Computed values

ThNi$_{9}$Si$_{4}$ in I4$_{1}$/amd by r²SCAN => mean atomic volume 13 Å³ per atom
EuTc$_{5}$H$_{4}$ in Cmmm by r²SCAN => density 9.19 g cm⁻³, energy relative to the most stable decomposition products 339 meV atom⁻¹, E$_{coh}$ per atom 4.23 eV/atom, total DOS at the Fermi energy 0.65 per eV per atom
Na2CdGeO4 in Pc by r²SCAN => mean atomic volume 15 Å³ per atom
lithium aluminum disulfide (LiAlS$_{2}$) in I-42d by r²SCAN => density 2.06 g cm⁻³, energy relative to the most stable decomposition products -87 meV atom⁻¹, E$_{coh}$ per atom 4.24 eV/atom
MnH2P2O5 in No. 5 by r2SCAN+U => mean atomic volume 16 Å³ per atom
colquiriite-type LiCaCrF$_{6}$, element: Cr by PBEsol+U+V (U and V by linear response) => PBEsol+U+V max. site moment 2.39 μ_B
La$_{3}$ThO$_{5}$N in Pm by HSE06 => total magnetic moment per atom 0.0 Bohr magnetons per atom
Ni$_{6}$SnSb in Pmm2 by r²SCAN => modulus of rigidity 63.9 GPa, elastic modulus 172 GPa
Ca$_{3}$La$_{8}$Ni$_{6}$Ru$_{2}$ in R-3m by the learned potential PET-OMATPES, at its own relaxed structure and not DFT's => equilibrium volume predicted by a machine-learned interatomic potential 32.08 Å³ per atom, ML-potential energy of formation for structures optimised with the same potential -0.171 eV/atom, formation energy with respect to competing phases, with relaxations and energies from the same ML interatomic potential 76 meV atom⁻¹
ThNiRuB2 in C2/c by r²SCAN => mean atomic volume 14 Å³ per atom
CsFeMo2O8 in No. 147 by r2SCAN+U => compression modulus 15 GPa
BaCo$_{2}$As$_{2}$ in I4/mmm by PBEsol => heat of formation -0.7 eV/atom
MoCoSi in Cmcm by PBE => mean atomic volume 12 Å³ per atom
Tl$_{3}$WO$_{3}$F$_{3}$ in R3 by r2SCAN+rVV10 => computed bandgap energy 3.4 eV
Li$_{2}$Y$_{3}$CuGe$_{3}$ in R3m by r²SCAN => density 5.19 g cm⁻³, E$_{coh}$ per atom 4.19 eV/atom, total DOS at the Fermi energy 0.132 per eV per atom
CsBiO$_{2}$ in C2/c by r2SCAN+rVV10 => total magnetic moment per atom 0.0 Bohr magnetons per atom
Li$_{2}$NpSi$_{2}$ in I4/mmm by PBE => heat of formation -0.2 eV/atom
Cs$_{2}$Hg$_{3}$I$_{8}$·H$_{2}$O in Cm by r2SCAN+rVV10 => heat of formation -0.9 eV/atom
PbBO3 in R-3 by r²SCAN => total magnetic moment per atom 0.0 Bohr magnetons per atom
Ca$_{2}$Rh$_{5}$B$_{4}$ in Fmmm by r²SCAN => heat of formation -0.7 eV/atom
ThSbI in F-43m by r2SCAN+rVV10 => heat of formation -0.9 eV/atom
Lu2YB6 in P6/mmm by r²SCAN => heat of formation -0.7 eV/atom
MgCd$_{2}$TeO$_{6}$ in R3 by HSEsol => heat of formation -1.6 eV/atom
Y3Mg2N4Cl in P-3m1 by r²SCAN => total magnetic moment per atom 0.0 Bohr magnetons per atom